crystal; symmetry; case; theory; remark; result
amorphous InGaZnO4 with 6.9 OH per nm²; -; "reaction O-[C3H9Si]* + Ru(EtCp)2 → O-Ru(EtCp)* + [C3H9Si]EtCp (Ru(EtCp)2 = bis(ethylcyclopentadienyl)ruthenium) at a full inhibitor layer of (dimethylamino)trimethylsilane (bound by SiMe3(NMe2) + H* → SiC3H9* + C2H7N; 3.4 per nm²), 1.16 nm² cell, gas at 10 Pa"; transition-state theory on rev-vdW-DF2//r2SCAN+rVV10; "not checked against measurements; crowded by its periodic images; from a constrained structure, not a true saddle; one patch of a glass that a learned potential made; the slab has a lower form; with estimated vibrations"; lg(k/s⁻¹) for the reaction starting from the adsorbed state, 250 °C -46.3
β-Si₃N₄; -; Au interstitial, charge 0, spin 1/2, about C3h symmetry, nucleus: Au with 9 N at 2.54 to 2.88 Å and 3 Si at 2.70 Å, part of the defect and with the most spin; PBEsol on HSE06 geometries; -; Voronoi spin population of the atom 0.405 electrons
amorphous SiO₂ with 4.1×10¹⁴ F atoms/cm²; -; ligand transfer F* + HCl → Cl* + HF, which hands Cl to a top Si atom (originally bonded to 3 O and 1 F), 1.45 nm² surface cell; RPBE//r2SCAN+rVV10; "not checked against measurements; one patch of a glass that a learned potential made"; "binding energy of the reactant on the surface before reaction (negative if bound) 0.16 eV; reaction energy from the separated reactants to the separated products 0.52 eV; E(adsorbed products) − E(separated reactants) 0.53 eV; E_des of the gaseous product -0.01 eV"
the gas-phase dissociative ionization e⁻ + CF3CH2OH → CF3CH2 + OH⁺ + 2 e⁻; -; parent molecule: 2,2,2-trifluoroethanol; PBE0-D3(BJ)//ωB97X-D3(BJ); -; thermodynamic energy threshold E_thr at 0 K 16.87 eV
TiSi; #62; free-standing (001) slab, 0.5 nm thick,, 8 atomic layers, both surfaces Si/Ti-terminated and cleaved 1.13 Å above the next Si/Ti layer; PBEsol on rescaled r2SCAN geometries; -; N(EF) 0.716 states/(eV atom)
180° domain wall on (100) in ferroelectric orthorhombic Pca2_1 Hf₀.₅Zr₀.₅O₂ with La substituted for Hf at the wall; -; with the tetragonal pattern reversed and the polar layers in register, cations ordered in planes that alternate along c, charge -1, defect at (0, 0, 0) of the non-polar parent's cell, one defect per 51 Å² of wall; LDA on r2SCAN+rVV10 geometries; "not checked against measurements; uncorrected for its images' field, which can attract the wall"; magnitude of the defect energy difference between the two domains 0.000 eV
Os; #194; Os vacancy diffusion, self-diffusion; PBEsol on r2SCAN geometries; -; activation energy for diffusion including vacancy formation, thermal equilibrium vacancies 6.74 eV
hydroxylated (1̄11) surface of monoclinic ZrO₂ with 4.5 bridging OH groups per nm²; -; "band of the O-H stretch of OH bonded to two Zr (the higher in wavenumber of 2 such; one mode per cell) at the reacting site after the step O-H* + MoO2Cl2 → O-MoO2Cl* + HCl, cell area 1.3 nm²"; rev-vdW-DF2; "not checked against measurements; the product may have lower forms"; out-of-plane IR intensity per cell 17 km/mol